Calculations on Bi2TeO6 (Cmce) with r²SCAN yield a depth of the electron polaron state below the conduction band minimum of 0.83 eV, a self-trapping energy E_ST for electrons of 0.02 eV and a self-trapping energy of a metal- or metalloid-centered electron polaron of 0.02 eV.
With r²SCAN, we obtain for the (110) ReAlGe surface (No. 107) a surface energy γ of 2.11 J/m².
Calculations on Zr2Be17 (No. 166) with r²SCAN yield a net magnetic moment μ of 0.00 Bohr magnetons per atom.
Calculations on the (101) PrScS3 surface (No. 62) with the study of adsorption in HSE06 (starting from r2SCAN+rVV10's structures) yield a CO adsorption energy (HSE06) of -0.36 eV.